DFT-HSE06 predicts that interstitial H atom in the vicinity of the a-Al2O3/a-InGaZnO4 interface (5.2 Å from interface 2 in a-Al2O3, bonded to 1 O for q = +1 and to 1 Al for q = -1) (remark: one site in one model; one charge is only metastable; this method missed its lab check) has a thermodynamic charge-state transition energy (+1/0) measured from the valence band top of amorphous InGaZnO4 of 5.56 eV, a conduction band minimum of amorphous InGaZnO4 minus the (+1/0) charge transition level of -2.94 eV, a thermodynamic charge-state transition energy (+1/0) measured from the valence band top of amorphous Al2O3 of 5.25 eV, a conduction band minimum of amorphous Al2O3 minus the (+1/0) charge transition level of 0.19 eV, a thermodynamic charge-state transition energy (+1/-1) measured from the valence band top of amorphous InGaZnO4 of 3.74 eV and a conduction band minimum of amorphous InGaZnO4 minus the (+1/-1) charge transition level of -1.12 eV. DFT-HSE06 gives interstitial O near the interface of amorphous SiO2 on amorphous InGaZnO4 (2.9 Å into the amorphous InGaZnO4 from interface 2, bonded to 2 O + 1 Zn at charge +2, bonded to 1 In + 1 Si + 2 Zn at charge -2) (remark: one site in one model; the glass itself may hold the carrier; its depth differs with its charge; this method missed its lab check) a thermodynamic charge-state transition energy (+2/+1) measured from the valence band top of amorphous InGaZnO4 of 0.74 eV, a conduction band minimum of amorphous InGaZnO4 minus the (+2/+1) charge transition level of 1.89 eV, a thermodynamic charge-state transition energy (+2/+1) measured from the valence band top of amorphous SiO2 of 1.91 eV and a conduction band minimum of amorphous SiO2 minus the (+2/+1) charge transition level of 5.57 eV. HISS gives near-interface oxygen vacancy in a-HfO2/a-InGaZnO4 (depth in a-InGaZnO4 = 1.0 Å, relative to interface 1) (remark: one site in one model; a metastable level in HSE06; the glass itself may hold the carrier; the same calculation in HSE06 missed its lab check) a thermodynamic charge-state transition energy (+1/0) measured from the valence band top of amorphous InGaZnO4 of 3.21 eV.